Computed values

We ran PBEsol at r2SCAN's lattice on a Zr-for-Si substitution neighboring a H interstitial defect in alpha-quartz SiO2 (charge -1, C1 symmetry, local vibrational mode: the 2nd highest of 4) and found that its harmonic wavenumber (72-site cell, one k-point) is 1437 cm-1.

When N on a lattice site neighboring a lattice vacancy in diamond cubic Si (charge 0, Cs symmetry, local vibrational mode: the 2nd highest of 2) is calculated with HSE06 at r2SCAN's lattice, the harmonic wavenumber (64-site cell, one k-point) is 678 cm-1.